DFT results

TiO₂ (structure type: anatase), (100) film at -0.5% biaxial strain, space group Imma, the ideal anatase cell's axes, single domain at 0 K and fixed strain by r2SCAN+rVV10 with PBEsol's Born charges and ε∞ (remark: this method missed its lab check) -> large-signal εr (E ⊥ film plane, ±1 MV/cm) 60.3, field-induced polarization perpendicular to the film at 1 MV/cm 5.25 μC cm⁻², volumetric energy storage density (ESD) at 1 MV/cm applied across the film thickness 2.61 J/cm³